Calculated properties

Zr$_{2}$CS MAX phase (P6$_{3}$/mmc); r²SCAN; shear modulus G 118 GPa; elastic modulus (E) 289 GPa
U$_{2}$Mn (P6/mmm); r²SCAN; shear modulus G 133 GPa; elastic modulus (E) 295 GPa
NaB3O5 (P21); r²SCAN; shear modulus G 31 GPa; elastic modulus (E) 75 GPa
NiPdGe$_{2}$ (Pmn2$_{1}$); r²SCAN; shear modulus G 56 GPa; elastic modulus (E) 148 GPa
Sr$_{2}$Cr$_{3}$As$_{2}$O$_{2}$ (I4/mmm); r²SCAN+rVV10; shear modulus G 59 GPa; elastic modulus (E) 142 GPa
TiVIn$_{2}$ (P4/mmm), treated as non-magnetic; r²SCAN; shear modulus G 64 GPa; elastic modulus (E) 163 GPa
Ir5Pt4Pb (P4/mmm); GGA-PBE; shear modulus G 76 GPa; elastic modulus (E) 207 GPa
LaLu3S4 (I4/mmm); r²SCAN; shear modulus G 45 GPa; elastic modulus (E) 118 GPa
CaBeO$_{2}$ (I-42d); r²SCAN; shear modulus G 56 GPa; elastic modulus (E) 149 GPa
PtPb$_{2}$ (Fm-3m); r²SCAN; shear modulus G 16 GPa; elastic modulus (E) 44 GPa
LuIn4 (C2/m), no spin; r²SCAN; shear modulus G 24 GPa; elastic modulus (E) 63 GPa
BaTiTeO6 (P312); r²SCAN; shear modulus G 41 GPa; elastic modulus (E) 108 GPa
P$_{8}$Cl (C2/m); r²SCAN+rVV10; shear modulus G 16 GPa; elastic modulus (E) 42 GPa
Zn$_{2}$Ga (P-3m1); r²SCAN; shear modulus G 29 GPa; elastic modulus (E) 77 GPa
ordered NaI$_{0.8}$Cl$_{0.2}$ (Cmc2$_{1}$); GGA-PBE; shear modulus G 5.8 GPa; elastic modulus (E) 15 GPa
La$_{3}$Al$_{4}$B$_{12}$ (P4/mmm); GGA-PBE; shear modulus G 77 GPa; elastic modulus (E) 193 GPa